DFT results

According to DFT-HSE06, N on O's site next to a vacancy of O in MgO (Fm-3m) (charge +2, spin 1/2, about C2 symmetry, nucleus: Mg with 5 O at 2.03 to 2.11 Å and 1 N at 2.19 Å, 2.19 Å from the atom with the most spin, mean of 2 alike) (remark: the isotropic part lacks core polarization) has an isotropic hyperfine constant a(²⁵Mg) of -4.26 MHz and an anisotropic ²⁵Mg hyperfine coupling constant b (A∥ = a + 2b) of -1.89 MHz.